crystal & space group & case & theory & result \\
\hline
CuV3Zn & I4mm & - & PBEsol & B_0 171 GPa \\
Heusler Cu2InSc & Fm-3m & - & PBEsol & electron-phonon mass enhancement parameter λ 0.288; electronic mean free path at room temperature 9.865 nm \\
Au2GaMn & Fm-3m & uniaxial strain ε = -1.2% along [110] & PBEsol & cell volume per atom 15.8 Å³/atom \\
GeO8Si2Sn & Immm & - & PBEsol & directionally averaged hole effective mass (harmonic mean) 1.311 mₑ; Hill-averaged shear modulus G_H 140.1 GPa; Young's modulus (Voigt–Reuss–Hill average) 353.7 GPa; polycrystalline Poisson's ratio ν (Hill average) 0.262; longitudinal wave velocity of the polycrystalline aggregate 8.823 km/s \\
RuSiY & P4/nmm & in the YNiSi lattice & r2SCAN+rVV10 & calculated band gap 0.00 eV \\
CoPd3 & P4/mmm & (001)-plane biaxial strain: -1% & PBEsol & lowest ω_opt(Γ) (< 0 if imaginary) 113.2 cm^-1 \\
O9Sr3Ti2Zr & P-3m1 & (0001)-plane biaxial strain: +2.4% & HSE06 & calculated band gap 3.48 eV \\
Mg2STe4Zn3 & R3m & (11-20)-plane biaxial strain: +1% & r2SCAN & lowest ω_opt(Γ) (< 0 if imaginary) 30.56 cm^-1; mean clamped-ion dielectric constant 6.365; mean long-wavelength refractive index 2.523 \\
BaMg3Se4 & P63/mmc & - & SevenNet-0 (machine-learned potential) & E_f -1.35 eV atom⁻¹ \\
AlCoCuNi & Pmmm & - & PBEsol+SOC & electronic DOS in a window of about ±0.2 eV centered on the Fermi energy 0.757 states/eV per atom; maximum local spin moment 0.703 μB; max. abs. orbital moment on a single atom 0.054 μB \\
titanium & P6/mmm & - & HSEsol & electronic DOS in a window of about ±0.2 eV centered on the Fermi energy 0.446 states/eV per atom; mean Fermi speed 2.230 10⁵ m/s \\
Au3Zr & P63/mmc & - & HSE06 & lowest ω_opt(Γ) (< 0 if imaginary) 31.66 cm^-1 \\